Crystal & System & Functional & Remark & Average bond length dav of Ca [angstrom] & Shortest bond distance involving calcium [angstrom] & Effective coordination number of Ca & Largest calcium shift from the ideal position [angstrom] & Average bond length dav of Sr [angstrom] & Shortest bond distance involving strontium [angstrom] \\
\hline
perovskite SrTiO3 with 2 Ca for Sr and 2 Zr for Ti in 8 formula units & one quasi-random cell, stress-free, space group P1 & r2SCAN+rVV10 & not checked against measurements & 2.544 & 2.340 & 8 & 0.36 & 2.687 & 2.450 \\
perovskite CaTiO3 with 4 Sr for Ca and 4 Zr for Ti in 8 formula units & one quasi-random cell, stress-free, space group P1 & r2SCAN+rVV10 & not checked against measurements & 2.458 & 2.294 & 6.7 & 0.58 & 2.681 & 2.447 \\